Simulation summary

r2SCAN+rVV10 predicts that the reaction O-H* + O-Al(OMe)2* → (O)2Al(OMe)* + MeOH (later ligand exchange; following O-H* + Al(OMe)3 → O-Al(OMe)2* + MeOH; the grafted Al is bonded to one O and one OH of the surface) on a-SiO2 at a surface coverage of 4.1 OH/nm² (1.45 nm² cell) (remark: one patch of a glass that a learned potential made) has a saddle-point distance R(H···O) of the bond formed in the reaction of 1.26 Å, a TS bond length of the scissile O-H bond of 1.16 Å, a TS bond length of the scissile Al-O bond of 1.80 Å and a lower bound on the magnitude of the unstable-mode frequency at the transition state of 852 1/cm.